| formula | space group | system | functional | result |
|---|---|---|---|---|
| Co₃PdB₂ | Fmm2 | - | WC | near-Fermi-level density of states (DOS, window half-width ≈ 0.2 eV) 1.148 states/eV per atom; spin polarisation in the vicinity of the Fermi level -55.27 %; maximum atom-resolved spin moment 0.908 μ_B |
| PtPdSi2 | P21/m | +1.2% uniaxial strain along [001] | DFT (PBEsol) | near-Fermi-level density of states (DOS, window half-width ≈ 0.2 eV) 0.264 states/eV per atom; E_strain 1.088 meV atom⁻¹; uniaxial stress (tension positive) 1.926 GPa |